Formula  Space group  Method  Reflectivity at 58.4 nm (TDDFT) [%]  Reflectivity at 30.4 nm (TDDFT) [%]  Inverse absorption coefficient α⁻¹ at 58.4 nm from time-dependent density functional theory [nm]  Inverse absorption coefficient α⁻¹ at 30.4 nm from time-dependent density functional theory [nm]
NiMnFeO4  Imma  DFT (LDA)  9  1.85  8.3  12.1
OsCoS4  #14  DFT (LDA)  33.2  0.71  7.1  42.2
Sn2Cu2Y  #129  DFT (LDA)  0.60  0.54  37.0  18.2
WMg6N8Se  #6  DFT (r2SCAN)  6.36  0.25  14.6  45.9
diopside (CaMgSi2O6)  C2/c  DFT (r2SCAN)  14.1  1.59  6.7  17.2
BaLaMgRuO6  Pc  DFT (r2SCAN)  14.1  1.41  5.3  20.2
NbRuO4  #65  DFT (r2SCAN)  9  1.74  7.6  10.6
V3S4  #12  DFT (LDA)  26.8  0.12  10.0  45.0
BaRhSn  Pnma  DFT (r2SCAN)  6.5  0.62  9.9  21.2
CoVB3  #63  DFT (r2SCAN)  37.9  0.75  5.9  22.1
CsCl-type IrGa  Pm-3m  DFT (LDA)  13.8  1.56  9.1  12.6
Mn6Mg2CN  #123  DFT (r2SCAN)  5.8  0.30  13.9  27.3
Si2BAs  #160  DFT (r2SCAN)  9.6  0.20  42.3  101.3
RuSr3O6  #14  DFT (LDA)  6.1  1.69  8.9  17.7
Co6Ge2B  #38  DFT (r2SCAN)  19.5  0.86  8.0  18.6
AlW2B2  #65  DFT (r2SCAN)  40.0  0.24  7.5  27.1
ULi2S3  #12  DFT (r2SCAN)  5.2  0.35  19.6  50.9
Al2EuS4  #70  DFT (r2SCAN)  5.4  0.35  20.7  79.3
ZrNb3C4  R-3m  DFT (LDA)  28.8  4.69  7.8  6.1